DFT results

H-terminated Si(001)-(2×1) except at the reaction site, reaction Cl* + H* → HCl(g) (recombinative desorption; both atoms leave one Si atom) with both atoms from the first of two neighbouring top atoms that aren't dimerised (SiH-Cl and SiH-H), 2.36 nm² simulation cell by r2SCAN+rVV10 (remark: this method missed its lab check on barriers) => energy barrier 2.68 eV, barrier for the back reaction of the adsorbed products 0.50 eV
hydroxylated (101) face of α-cristobalite (SiO2) bearing 4.9 Q³ silanols per nm², etch step (*O)3Si(NH2) + H2O(g) → (*O)3Si(OH) + NH3(g) (H2O replacing NH2), lateral cell size: 1.63 nm² by r2SCAN+rVV10 (remark: this method missed its lab check on barriers) => activation energy from the adsorbed state 1.47 eV, barrier height relative to the separated reactants 0.71 eV, transition-state energy relative to the adsorbed products 1.32 eV